Computed values

When Re_Si in zinc-blende Si₀.₅Ge₀.₅ (an ordered alloy, charge 0, spin 1/2, about D2d symmetry, nucleus: Si with 4 Ge at 2.40 to 2.41 Å, 3.93 Å from the atom with the most spin, mean of 8 alike) is calculated with HSE06, the Voronoi atomic spin population ρ is 0.016 electrons, the site-projected net spin of s character (PAW sphere) is 0.003 electrons and the local p-channel spin population (PAW-sphere projection) is 0.006 electrons.
We ran PBEsol on HSE06 geometries on a Cuᵢ-La_Hf pair in monoclinic hafnium oxide (charge +1, spin 1/2, about C1 symmetry, nucleus: Hf with 7 O at 2.05 to 2.23 Å and 1 Cu at 2.56 Å, 2.56 Å from the atom with the most spin) and found that its Voronoi atomic spin population ρ is -0.005 electrons.
When a Zn_Ga-Si_Ga pair in β-gallium oxide (charge +1, spin 1/2, on the Ga site with 4 O at a mean 1.84 Å and the Ga site with 4 O at a mean 1.84 Å, about C1 symmetry, nucleus: Ga with 4 O at 1.82 to 1.87 Å, 3.25 Å from the atom with the most spin) is calculated with r²SCAN on HSE06 geometries, the Voronoi atomic spin population ρ is -0.003 electrons.
We ran DD-PBE0 on HSE06 geometries on an Oᵢ-Sc_Si pair in 4H-silicon carbide (4H polytype, charge 0, spin 1/2, on the quasi-cubic site of Si, about Cs symmetry, nucleus: Si with 1 O at 1.66 Å and 3 C at 1.84 to 1.86 Å, 2.66 Å from the atom with the most spin) and found that its Voronoi atomic spin population ρ is 0.014 electrons.
We ran r²SCAN on HSE06 geometries on P_Ga in gallium phosphide (charge +1, spin 1/2, about C3v symmetry, nucleus: Ga with 4 P at 2.36 to 2.37 Å, 9.86 Å from the atom with the most spin, mean of 3 alike) and found that its Voronoi atomic spin population ρ is 0.004 electrons.
We ran DD-PBE0 on HSE06 geometries on Te on Si's site next to Zn on Si's site in diamond cubic Si (Fd-3m) (charge +1, spin 1/2, about Cs symmetry, nucleus: Zn with 3 Si at 2.32 to 2.39 Å and 1 Te at 2.69 Å, part of the defect, 2.39 Å from the atom with the most spin) (remark: probably depends on the cell's size) and found that its Voronoi atomic spin population ρ is 0.090 electrons.
When Ru_Ti in rutile titanium dioxide (P4₂/mnm) (charge +3, spin 1/2, about Cs symmetry, nucleus: Ti with 6 O at 1.88 to 2.14 Å, 3.68 Å from the atom with the most spin, mean of 4 alike) is calculated with r²SCAN on HSE06 geometries, the Voronoi atomic spin population ρ is 0.004 electrons.
When a Ge_Si-C_Si pair in β-silicon nitride (charge +1, spin 1/2, about C1 symmetry, nucleus: Si with 4 N at 1.73 Å, 1.73 Å from the atom with the most spin) is calculated with HSE06, the Voronoi atomic spin population ρ is 0.007 electrons, the site-projected net spin of s character (PAW sphere) is -0.004 electrons, the local p-channel spin population (PAW-sphere projection) is -0.006 electrons and the Nd↑ − Nd↓ in the atom's PAW sphere is 0.009 electrons.
We ran HSE06 on a Ta_Hf-N_O pair in ordered Hf₀.₅Zr₀.₅O₂ (Pc) (polar orthorhombic phase, Hf and Zr in alternate (001) planes, charge -1, spin 1/2, on the O site with 2 Hf and 2 Zr at a mean 2.19 Å, about C1 symmetry, nucleus: Zr with 6 O at 2.07 to 2.28 Å and 1 N at 2.09 Å, 3.42 Å from the atom with the most spin) and found that its Voronoi atomic spin population ρ is 0.012 electrons, its site-projected net spin of s character (PAW sphere) is 0.003 electrons and its Nd↑ − Nd↓ in the atom's PAW sphere is 0.010 electrons.
When La_Hf in zircon-type hafnium silicate (charge 0, spin 1/2, about C1 symmetry, nucleus: Si with 4 O at 1.59 to 1.65 Å, 1.65 Å from the atom with the most spin) is calculated with PBEsol on HSE06 geometries (remark: the defect's images may have set the spin's place), the Voronoi atomic spin population ρ is -0.005 electrons.
When a V_In-O_P pair in indium phosphide (charge -1, spin 1/2, about Cs symmetry, nucleus: P with 4 In at 2.56 to 2.57 Å, 4.05 Å from the atom with the most spin) is calculated with PBEsol on HSE06 geometries, the Voronoi atomic spin population ρ is 0.044 electrons.
We ran HSE06 on an In_Sn-In_Sn pair in rutile tin dioxide (P4₂/mnm) (charge -1, spin 1/2, about Cs symmetry, nucleus: Sn with 6 O at 2.03 to 2.07 Å, 4.68 Å from the atom with the most spin) and found that its Voronoi atomic spin population ρ is -0.001 electrons.
When an Y_Zr-F_O pair in m-zirconia (charge -1, spin 1/2, on the O site with 3 Zr at a mean 2.09 Å, about C1 symmetry, nucleus: Zr with 7 O at 2.05 to 2.30 Å, 3.31 Å from the atom with the most spin) is calculated with r²SCAN on HSE06 geometries, the Voronoi atomic spin population ρ is 0.064 electrons.
When S on Ge's site next to a vacancy of Ge in diamond-cubic Ge (Fd-3m) (at the measured lattice, charge -1, spin 1/2, about Cs symmetry, nucleus: Ge with 3 Ge at 2.48 to 2.53 Å, with the most spin, mean of 2 alike) is calculated with DD-PBE0 on HSE06 geometries (remark: probably depends on the cell's size; sensitive to the k-mesh), the Voronoi atomic spin population ρ is 0.137 electrons.
When Cl on O's site next to Ge on Al's site in alpha-Al2O3 (R-3c) (charge -1, spin 1/2, about C1 symmetry, nucleus: Cl with 3 Al at 2.12 to 2.22 Å and 1 Ge at 2.65 Å, part of the defect, 2.65 Å from the atom with the most spin) is calculated with PBEsol on HSE06 geometries, the Voronoi atomic spin population ρ is 0.062 electrons.
When Mn_B in c-boron nitride (charge -1, spin 5/2, about Td symmetry, nucleus: Mn with 4 N at 1.86 Å, part of the defect and with the most spin) is calculated with PBEsol on HSE06 geometries, the Voronoi atomic spin population ρ is 3.881 electrons.
When Sb on Y's site in cubic Y2O3 (Ia-3) (charge +1, spin 1/2, on the Y site with 6 O at a mean 2.28 Å, about C3 symmetry, nucleus: Y with 6 O at 2.24 to 2.36 Å, 3.52 Å from the atom with the most spin, mean of 3 alike) is calculated with PBEsol on HSE06 geometries (remark: this charge is never the stable one), the Voronoi atomic spin population ρ is 0.007 electrons.
We ran r²SCAN on HSE06 geometries on a Hᵢ-S_As pair in gallium arsenide (charge +1, spin 1/2, about C3v symmetry, nucleus: Ga with 1 H at 1.76 Å and 3 As at 2.42 Å, 3.36 Å from the atom with the most spin) (remark: this charge is never the stable one) and found that its Voronoi atomic spin population ρ is 0.148 electrons.
We ran r²SCAN on HSE06 geometries on F on O's site next to Ge on La's site in hexagonal La2O3 (P-3m1) (charge +1, spin 1/2, on the O site with 6 La at a mean 2.73 Å, about Cs symmetry, nucleus: La with 7 O at 2.36 to 2.78 Å, 3.92 Å from the atom with the most spin, mean of 2 alike) (remark: this charge is never the stable one) and found that its Voronoi atomic spin population ρ is 0.005 electrons.
When Co_Ti in antiferrodistortive strontium titanate (charge +1, spin 1, about C1 symmetry, nucleus: Co with 6 O at 1.75 to 1.99 Å, part of the defect and with the most spin) is calculated with PBEsol on HSE06 geometries (remark: a lower, rearranged state exists; some of the distortion may be the host's own), the Voronoi atomic spin population ρ is 1.210 electrons.